Computed values

## AlNbO6PbSr [F-43m, No. 216]
WC results
remark: doubtful: it includes the strain energy of another functional's geometry
mixing enthalpy with respect to Fm-3m Sr2AlNbO6 and Fm-3m Pb2AlNbO6: -0.908 meV per atom